First-principles data

bare W(110), tris(methylcyclopentadienyl)yttrium adsorbed, 1.13 nm² cell by RPBE//r2SCAN+rVV10 (remark: not checked against measurements; crowded by its periodic images; the adsorbed molecule has a nearly broken bond) → molecular adsorption energy (negative if bound) -0.39 eV
clean Cu(111) surface, reaction [C2H3O2]* + HfI4 → I* + [C2H3O2]HfI3* at a full inhibitor layer of acetic acid (bound by AcOH → C2H3O2* + ½ H2; 6.7 per nm²), supercell area 1.48 nm², p_gas = 10 Pa by transition-state theory on optB88-vdW//r2SCAN+rVV10 (remark: not checked against measurements; a product has no bond to the surface, and might desorb; from a constrained structure, not a true saddle; the top may be a constrained point on the way into the layer; with estimated vibrations) → log10 of the reverse rate constant in s⁻¹ (250 °C) -1.8
amorphous HfO2 with 6.7 F per nm², reaction MoO2Cl2 → MoO2Cl* + Cl* at a full inhibitor layer of butanethiol (bound by BuSH + F* → C4H9S* + HF; 4.2 per nm²), 1.19 nm² cell by rev-vdW-DF2//r2SCAN+rVV10 (remark: not checked against measurements; one patch of a glass that a learned potential made; other bonds change too; the slab has a lower form) → reaction energy (from the separated reactants to the adsorbed products) 0.02 eV
Ge(100) (2×1) reconstructed surface with every dimer atom capped by one H, reaction Ge-H* + MoOCl4 → Ge-MoOCl3* + HCl, 1.28 nm² surface unit cell by r2SCAN+rVV10 → length of the new Mo-Ge bond in the product 2.57 Å
hydroxylated (0001) surface of hexagonal La2O3 with 10.0 OH groups per nm², bis(ethylcyclopentadienyl)ruthenium adsorbed, supercell area 1.20 nm², p_gas = 10 Pa by transition-state theory on rev-vdW-DF2//r2SCAN+rVV10 (remark: not checked against measurements; the slab has a lower form; the surface has many forms, and lower ones may exist) → log10 of the equilibrium fractional coverage by the intact molecule, ignoring reactions (250 °C) -6.8
disordered RuO2 layer on Ru(0001), with 3.8 OH per nm² (a model of ruthenium's native oxide), reaction HfCp(OMe)3 → Hf(OMe)3* + C5H5* (HfCp(OMe)3 = (cyclopentadienyl)trimethoxohafnium), 1.57 nm² surface unit cell by RPBE//r2SCAN+rVV10 (remark: not checked against measurements; its electronic state is in doubt; one patch of a glass that a learned potential made) → reaction energy (from the separated reactants to the adsorbed products, with the surface annealed) 0.38 eV
clean Mo(110) surface, reaction C2H5* + H2 → C2H6 + H* at a full inhibitor layer of iodoethane (bound by EtI → C2H5* + I*; 2.6 per nm²), supercell area 1.54 nm², p_gas = 10 Pa by transition-state theory on rev-vdW-DF2//r2SCAN+rVV10 (remark: r2SCAN+rVV10 missed its lab check on layers' densities and losses) → Arrhenius activation energy of desorption of the gaseous product (250 °C) 0.18 eV, log10 of the rate constant of desorption of the gaseous product in s⁻¹ (250 °C) 11.8
clean, unfunctionalized surface of amorphous Al2O3, tricarbonyl(trimethylenemethane)ruthenium adsorbed, 1.11 nm² surface unit cell by transition-state theory on r2SCAN+rVV10 (remark: one patch of a glass that a learned potential made; the adsorbed molecule has a nearly broken bond) → Arrhenius activation energy of molecular desorption (250 °C) 1.30 eV, log10 of the prefactor of molecular desorption in s⁻¹ (250 °C) 18.1, log10 of the rate constant of molecular desorption in s⁻¹ (150 °C) 2.7, log10 of the rate constant of molecular desorption in s⁻¹ (250 °C) 5.7, log10 of the rate constant of molecular desorption in s⁻¹ (350 °C) 7.6, log10 of the rate constant of molecular desorption in s⁻¹ (450 °C) 9.1
clean Ru(0001) surface, reaction [C4H9O3Si]H* + RuO4 → [C4H9O3Si]RuO3(OH)* at a full inhibitor layer of butyltrihydroxysilane (bound by Si(nBu)(OH)3 → SiC4H11O3* + ½ H2; 5.1 per nm²), less one molecule per cell,, supercell area 1.57 nm², p_gas = 10 Pa by transition-state theory on rev-vdW-DF2//r2SCAN+rVV10 (remark: not checked against measurements; from a constrained structure, not a true saddle; other bonds change too; the reference layer relaxed to a lower form; the top may be a constrained point on the way into the layer; with estimated vibrations) → log10 of the reverse rate constant in s⁻¹ (250 °C) -5.4
amorphous SiO2 with 4.1 OH/nm², reaction O-H* + GaCl3 → O-GaCl2* + HCl at a full inhibitor layer of (dimethylamino)trimethylsilane (bound by SiMe3(NMe2) + H* → SiC3H9* + C2H7N; 2.8 per nm²), less one molecule per cell,, 1.45 nm² surface unit cell by r2SCAN+rVV10 (remark: one patch of a glass that a learned potential made; the slab has a lower form) → reacting H-Cl distance at the transition state 1.52 Å, reacting Ga-O distance at the transition state (shorter of two) 1.91 Å, reacting Ga-O distance at the transition state (longer of two) 2.13 Å, reacting O-H distance at the transition state 1.23 Å, reacting Ga-Cl distance at the transition state 2.70 Å
copper native-oxide model Cu2O(100) (5.6 bridging OH nm⁻²) with the O-MoF5* formed by O-H* + MoF6 → O-MoF5* + HF, H2 adsorbed, 1.43 nm² surface unit cell by rev-vdW-DF2//r2SCAN+rVV10 (remark: not checked against measurements; the precursor's own reaction is doubtful) → molecular adsorption energy (negative if bound) -0.05 eV
clean TiN(100) surface, reaction SiMe2(C2H4CF3)(NMe2) → SiMe2(C2H4CF3)* + NMe2* (SiMe2(C2H4CF3)(NMe2) = (dimethylamino)dimethyl(3,3,3-trifluoropropyl)silane), supercell area 1.16 nm², p_gas = 10 Pa by transition-state theory on rev-vdW-DF2//r2SCAN+rVV10 (remark: this method missed its lab check on sticking probabilities; the product can fall back, so it assumes a further step that takes 1 s; with estimated vibrations) → log10 of the net rate per site in s⁻¹, ignoring competing reactions (150 °C) -13.0, log10 of the net rate per site in s⁻¹, ignoring competing reactions (250 °C) -13.9, log10 of the net rate per site in s⁻¹, ignoring competing reactions (350 °C) -14.5, log10 of the net rate per site in s⁻¹, ignoring competing reactions (450 °C) -14.8